compound, symmetry, system, functional, result
triclinic Bi₃Cu₄InW₈O₃₂, P-1, (100) facet, DFT (r2SCAN), surface energy 0.51 J/m2
monoclinic strontium aluminum tantalum oxide (SrAlTaO₅), C2/c, -, hybrid DFT (HSE06), computed least direct gap 5.63 eV